{"formula": "In-doped a-Mo0.33Si0.67/Si contact (sample 3, dopant on Si site 1 in the film, coordination 2 Mo + 2 Si)", "xc": "r²SCAN", "volume expansion caused by the dopant [Å³]": 3.08, "residual energy following removal of the dopant impurity [eV]": 0.00093, "absolute residual volume change after dopant removal [Å³]": 0.057}
{"formula": "a-Ti0.50Si0.50/Si (contact sample 14, dopant: B_Si, plane 3, site 4, NN: 4 Si)", "xc": "HSE06 (VASP, unrelaxed, k points: 2)", "energy of segregation from the bulk [eV]": -0.85, "n-SBH change [eV]": 0.390}